reaction RhCp(CO)2* → Rh(cyclo[CCHCHCHCH])(CO)2* + H* on Rh(111) precovered with 10.2 O per nm², simulation cell of 1.57 nm² in the surface plane / harmonic transition-state theory on rev-vdW-DF2 (remark: this method missed its lab check on clean surfaces' barriers; may be too fast, as any rise to the separated fragments isn't counted) / decadic logarithm of the forward rate coefficient in s⁻¹ at 200 °C: -3.7 / decadic logarithm of the forward rate coefficient in s⁻¹ at 300 °C: -0.8 / decadic logarithm of the forward rate coefficient in s⁻¹ at 400 °C: 1.2 / log10 of the reactive sticking probability at 300 °C, assuming no blocking by the layer: -0.5
surface reaction c-C6(ads) → chain-C6(ads) on Mo(110), chain-C6: a chain of bare carbon atoms, ring-C6: a ring of bare carbon atoms / harmonic transition-state theory on r2SCAN+rVV10//rev-vdW-DF2 (remark: the same calculation in rev-vdW-DF2 missed its lab check on barriers; the saddle has no imaginary mode on a rigid slab; the barrier may be too low, as DFT didn't follow the whole path) / decadic logarithm of the forward rate coefficient in s⁻¹ at 200 °C: 5.3 / decadic logarithm of the forward rate coefficient in s⁻¹ at 300 °C: 6.7 / decadic logarithm of the forward rate coefficient in s⁻¹ at 400 °C: 7.7 / log10(k_−1/s⁻¹), reverse step, T = 300 °C: -4.9
*CH$_{2}$C(C)CC(CH)CH$_{2}$ + *O → *CH$_{2}$C(C)CC(CH)CH + *OH on Ru(10-15) / harmonic transition-state theory on optB88-vdW//rev-vdW-DF2 (remark: the same calculation in rev-vdW-DF2 missed its lab check on barriers) / log10 of the forward rate constant in s⁻¹ at 200 °C, per site at unit coverages: -5.1 / log10 of the forward rate constant in s⁻¹ at 300 °C, per site at unit coverages: -1.9 / log10 of the forward rate constant in s⁻¹ at 400 °C, per site at unit coverages: 0.3 / base-10 logarithm of the per-site reverse rate constant in s⁻¹ at 300 °C and unit coverages: 5.0